Ti4GaC3 (P63/mmc) was studied in GFN1-xTB (tight binding), where its cell volume per atom equals 11.3 Å3/atom.